DFT results

crystal	system	functional	remark	result
adsorbate-free GaN(10-10)	reaction Ga(CH3)3(g) → Ga(CH3)2* + CH3* (dissociative adsorption; Ga(CH3)2 goes to the N atom and CH3 to the Ga atom) at two top atoms that face each other across a trough (bare Ga and bare N), A = 1.32 nm² per surface cell	r2SCAN+rVV10	-	TS distance between the Ga and N atoms that become bonded 2.08 Å; TS distance between the C and Ga atoms that become bonded 2.74 Å; transition-state interatomic distance of the Ga–C bond broken in the reaction 2.06 Å; lower bound on the imaginary vibrational wavenumber of the transition state 52 cm⁻¹
reaction Rh(acac)3* → Rh(acac)2* + acac* on Rh(111) precovered with 5.7 CO per nm²	1.57 nm² cell, acac: acetylacetonate	optB88-vdW//rev-vdW-DF2	the same calculation in rev-vdW-DF2 missed its lab check on clean surfaces' barriers; the saddle has no imaginary mode on a rigid slab; DFT didn't follow the whole path; the clean surface's value is doubtful	ΔΔE_TS (covered − clean, each vs. gas phase) 0.42 eV
aqueous-phase scission of the molybdenum–oxygen bond in MoO<sub>2</sub>(OH)-OMoO<sub>2</sub>OH (a molecular model for MoO<sub>3</sub>) by the HF<sub>2</sub>⁻ ion	1 M etchant, 3 more waters treated explicitly, bond from the metal to the incoming group forms first	ωB97M-V/SMD//B3LYP-D4	this method missed its lab check; includes the metal's uptake of water; the metal may hold too few waters; forms with a further bridge, which can be much lower, were left out	G<sub>rel</sub> of the reactant complex (RC) at 25 °C, with the infinitely separated reactants set to zero -17.2 kJ mol⁻¹; ΔG of the first intermediate (bond unbroken, new non-aqua ligand on the metal) vs. separated reactants at 25 °C -26.8 kJ mol⁻¹; free energy at 25 °C of the third activated complex (cleavage of the Mo-O bond) with the separated reactants taken as zero -17.6 kJ mol⁻¹
V-O hydrolysis step in acidic wet etching of V<sub>2</sub>O<sub>5</sub> (modeled by the VO(OH)<sub>2</sub>-OVO(OH)<sub>2</sub> cluster) with aqueous H<sub>3</sub>O⁺	explicit solvation by 3 extra waters, 1 molar etchant, hydrolytic mechanism	r2SCAN-D4/SMD//B3LYP-D4	this method missed its lab check; the metal has fewer neighbors than in many solids, so may react far more easily than its film; the metal may hold too few waters; ωB97M-V's barriers on metals are below measured ones; forms with a further bridge, which can be much lower, were left out	log10 of the pseudo-first-order Eyring rate constant per bond in s⁻¹ at 25 °C and 1 mol/L etchant -0.6